DFT-r2SCAN gives orthorhombic calcium bismuth titanate a mean electron effective mass of 1.40 m_e.
r²SCAN+rVV10 gives SrThBr6 (space group C2/m, monoclinic) a mean electron effective mass of 38.00 m_e.
r²SCAN+rVV10 predicts that C32H28MnO10 (space group P-1, triclinic) has a mean electron effective mass of 14.00 m_e.
DFT-r2SCAN predicts that NaNpF5 (space group C2/c, monoclinic) has a mean electron effective mass of 13.00 m_e.
r²SCAN+rVV10 gives Cs2TlAs (space group Amm2, orthorhombic) a mean electron effective mass of 0.79 m_e.
r²SCAN+rVV10 gives demicheleite-(Cl) (bismuth sulfochloride) a mean electron effective mass of 0.67 m_e.
r²SCAN+rVV10 predicts that Cs2CaMgP2 (space group P-4m2, tetragonal) has a mean electron effective mass of 0.43 m_e.
DFT-r2SCAN gives KNiPaS4 (space group P-1) a mean electron effective mass of 21.00 m_e.
r²SCAN+rVV10 gives C24H24I2S2Si2 (space group P-1, triclinic) a mean electron effective mass of 6.20 m_e.
r²SCAN+rVV10 predicts that Ra2Po3 (space group P-1, triclinic) has a mean electron effective mass of 0.17 m_e.
r²SCAN+rVV10 gives C10H22Cl4N2Pd (space group P2_1/c, monoclinic) a mean electron effective mass of 16.00 m_e.
DFT-r2SCAN gives Ag2ZrF6 (space group P42/mnm) a mean electron effective mass of 0.63 m_e.
DFT-r2SCAN gives AgPtGaO4 (space group Imma, orthorhombic) a mean electron effective mass of 0.56 m_e.
r²SCAN+rVV10 gives C4H6N14Ni (space group P-1, triclinic) a mean electron effective mass of 20.00 m_e.
DFT-r2SCAN predicts that Ti3GeO8 (space group C222, orthorhombic) has a mean electron effective mass of 1.10 m_e.
r²SCAN+rVV10 predicts that Rb2GeOSe2 (space group C2/m, monoclinic) has a mean electron effective mass of 0.39 m_e.